DFT results

- bare Cu(111), reaction HfCp(NMe2)3 → C11H22HfN3* + H* (by C-H scission; HfCp(NMe2)3 = (cyclopentadienyl)tris(dimethylamido)hafnium) at a full inhibitor layer of octylphosphonic acid (bound by OctPO3H2 → PC8H18O3* + ½ H2; 5.4 per nm²), less one molecule per cell,, 1.48 nm² cell, gas at 10 Pa: transition-state theory on r²SCAN+rVV10 (remark: not checked against measurements; a surface atom is drawn up, over an unknown barrier; from a constrained structure, not a true saddle; its electronic state is in doubt; the reference layer relaxed to a lower form; with estimated vibrations) log10 of the attempt frequency for reaction from the adsorbed state in s⁻¹ at 250 °C 12.7, lg(k/s⁻¹) for the reaction starting from the adsorbed state, 250 °C -35.5
- bare W(110), reaction Hf(NMe2)4 → C8H23HfN4* + H* (by C-H scission; Hf(NMe2)4 = tetrakis(dimethylamido)hafnium) at a full inhibitor layer of FC6H4NH2 (bound by FC6H4NH2 → C6H5NF* + ½ H2; 2.7 per nm²), less one molecule per cell,, 1.48 nm² cell, gas at 10 Pa: transition-state theory on r²SCAN+rVV10 (remark: not checked against measurements; with estimated vibrations) Arrhenius activation energy at 250 °C, relative to the adsorbed state 0.06 eV, log10 of the attempt frequency for reaction from the adsorbed state in s⁻¹ at 250 °C 13.1, lg(k/s⁻¹) for the reaction starting from the adsorbed state, 250 °C 12.5, log10(k_rev/s⁻¹) at 250 °C 3.8, log10 of the reaction probability at 250 °C -0.1